| Compound | Symmetry | Case | Functional | Remark | Formation energy relative to that of off-center Cl on Hf's site [eV] |
|---|---|---|---|---|---|
| HfSi$_2$ | Cmcm | Cl on Si's site near Si on Hf's site | r2SCAN meta-GGA | not checked against measurements | -0.28 |